DFT results

## CuAu-I-type Ga₂AsSb
PBE+D3(BJ) results
volume per atom: 26.1 Å3/atom

## InGa2Sb3 (P3m1)
PET-OMAD-S (machine-learned potential) results
Hill-averaged shear modulus GH: 22.90 GPa
Young's modulus (Voigt–Reuss–Hill average): 58.66 GPa
stiffness matrix element C11: 79.60 GPa
stiffness matrix element C12: 28.66 GPa
stiffness matrix element C13: 24.15 GPa
stiffness matrix element C33: 88.41 GPa

## InB₅N₄P₂ (Cm, monoclinic)
PET-OMAD-S (machine-learned potential) results
remark: doubtful: it includes the strain energy of another functional's geometry
ΔEf: -0.20 eV/atom

## TiSSe (P3m1)
PBE+D3(BJ) results
mean density of states in a window of roughly ±0.2 eV centred on EF: 0.250 states/eV per atom
⟨vF⟩: 3.651 10⁵ m/s

## cubic TaC, -2% [111] uniaxial strain
PBE results
a-axis lattice constant: 4.465 angstrom
ρ_calc: 14.40 g/cc
average nearest-neighbor distance ⟨dNN⟩: 2.233 angstrom
d_min(Ta–first shell): 2.233 angstrom
maximum first-shell bond length around tantalum: 2.233 angstrom
mean transverse normal strain: 0.581 %
experimental value: unstrained TaC (Fm-3m): a = 4.45 Å, density 14.3 g/cm³ (298 K)

## GaAgCo (P3m1, trigonal), magnetic ordering: ferromagnetic
PBEsol results
volume per atom: 14.0 Å3/atom

## NbAsO₅ (P4/nmm, tetragonal), lattice parameters set to NbPO₅ values
PBEsol results
min. optical phonon freq. at Γ (imag. as negative): -156.7 cm-1
average high-frequency dielectric constant: 4.447
directionally averaged long-wavelength refractive index: 2.109
linear birefringence (e-ray index minus o-ray index): -0.017

## LaAs (P6₃/mmc, hexagonal), atoms initially in the NiAs-type arrangement
LDA results
remark: doubtful
mean density of states in a window of roughly ±0.2 eV centred on EF: 0.116 states/eV per atom